First-principles data

* sulvanite-type Cu3TaS4 (P-43m), Bi substituting for S, 1 in 16: DFT (LDA) (remark: doubtful) total spin magnetic moment of the cell 0.492 μ_B, largest on-site spin moment 0.127 μ_B
* β-germanium(IV) nitride (No. 176), neutral V_N (site 2 of 2), 28-atom supercell: PBE+D3 (remark: doubtful) total spin magnetic moment of the cell 0.265 μ_B, largest on-site spin moment 0.044 μ_B